{"formula": "O vacancy near the interface of amorphous Al2O3 on monolayer WSe2", "case": "4.8 Å from interface 1 in a-Al2O3, coordinated by 3 Al", "xc": "r²SCAN+rVV10", "remark": "one site in one model; a metastable level in HSE06; includes a wider rearrangement of the stack; a lower structure may be missing; the same calculation in HSE06 missed its lab check", "(+2/+1) charge transition level above the VBM of monolayer WSe2 [eV]": 1.41}
{"formula": "W_Hf near the interface of monolayer WSe2 capped with amorphous HfO2", "case": "1.8 Å from interface 1 in a-HfO2, coordinated by 5 O", "xc": "TASK", "remark": "one site in one model; one charge is only metastable; includes a wider rearrangement of the stack; not converged with the cell's size; the same calculation in HSE06 missed its lab check", "(0/-1) charge transition level above the VBM of monolayer WSe2 [eV]": 1.82, "(0/-2) charge transition level above the VBM of monolayer WSe2 [eV]": 1.85, "(-1/-2) charge transition level above the VBM of monolayer WSe2 [eV]": 1.87}